First-principles data

optB86b-vdW run on Cu5Al2Si (I4/mmm) (remark: doubtful: it includes the strain energy of another functional's geometry) finished: formation energy per atom = -0.1 eV per atom
rVV10 run on MnPtSe4 (C2/m) (remark: not the ground state) finished: formation energy per atom = -0.4 eV per atom
GGA-PBEsol run on Y2Au2ZnHg2 (Cm) finished: formation energy per atom = -0.6 eV per atom
LDA run on TiPt2Al4 (R-3m) (remark: doubtful: it includes the strain energy of another functional's geometry) finished: formation energy per atom = -0.9 eV per atom
r²SCAN run on Ag4Cu3 (I4/mmm) finished: formation energy per atom = 0.0 eV per atom
PET-OMAD-S (machine-learned potential) run on WAl (Fd-3m) finished: formation energy per atom = 0.0 eV per atom
r²SCAN run on AgSn5Sb4 (I4/mmm) finished: formation energy per atom = 0.1 eV per atom
LDA run on RbNa2Au3Bi2 (R-3m) finished: formation energy per atom = -0.3 eV per atom
PET-MAD-S 1.6 (machine-learned potential) run on YZrZn2 (Fm-3m) finished: formation energy per atom = -0.3 eV per atom
r2SCAN+D4 run on InAl3GaSb5 (Cm) (remark: doubtful: it includes the strain energy of another functional's geometry) finished: formation energy per atom = -0.2 eV per atom
PET-OMat-S (machine-learned potential) run on MoCr4 (I4/m) finished: formation energy per atom = 0.1 eV per atom
mBEEF run on TiNbCo2Pt2Al2 (C222) (remark: doubtful: it includes the strain energy of another functional's geometry) finished: formation energy per atom = -0.8 eV per atom